DFT results

When Cd2TeS [P3m1] is calculated with r2SCAN+rVV10, the m_h (∥ ab) is 0.53 m0 and the hole effective mass along c is 3.9 m0.

When barium yttrium gallium sulfide (BaYGaS4) [P21/m] is calculated with r2SCAN+rVV10, the hole effective mass along b is 0.33 m0, the m_h* at 8° from [101] is 3.8 m0 and the m_h* at 8° from [10−1] is 5.2 m0.

When Rb2SrNpTe4 [P2/m] is calculated with r2SCAN+rVV10, the hole effective mass along the a axis is 0.42 m0 and the hole effective mass along b is 3.0 m0.

We ran r2SCAN+rVV10 on C11H9ClN2O4 [P-1] and found that its hole effective mass at 14° from the c* axis is 2.4 m0, its hole effective mass m_h* at 7° from [010] is 5.9 m0 and its m_h* (3° from a*) is 40 m0.

When RbVOBr4 [C2] is calculated with r2SCAN+rVV10, the m* of holes at 9° from the c-axis is 1.8 m0, the m_h* (9° from a*) is 5.1 m0 and the hole effective mass along b is 17 m0.

We ran r2SCAN+U on magnesium tin vanadium oxide (Mg30SnVO32) [P4/mmm] and found that its m_h (∥ ab) is 2.9 m0 and its hole effective mass along c is 25 m0.

When Ag2HgSnTe3S [Cm] is calculated with r2SCAN+rVV10, the m_h* (11° from a*) is 0.24 m0, the m* of holes at 11° from the c-axis is 0.93 m0 and the hole effective mass along b is 1.5 m0.

We ran r2SCAN+U on actinium nickel rhenium oxide (AcNiReO6) [P312] and found that its m_h (∥ ab) is 3.8 m0 and its hole effective mass along c is 6.1 m0.